Within DD-PBE0 on HSE06 geometries, N_B–V_B in hexagonal BN (at the measured lattice, charge 0, spin 1/2, about Cs symmetry, nucleus: B with 3 N at 1.40 to 1.46 Å, 2.84 Å from the atom with the most spin) is found to have an isotropic ¹¹B hyperfine coupling a of -9.46 MHz, an axial ¹¹B hyperfine coupling b (A∥ = a + 2b) of 2.63 MHz, a quadrupole coupling eQVzz/h of ¹¹B of 3.73 MHz and a net spin on the atom (in its Voronoi cell) of -0.004 electrons.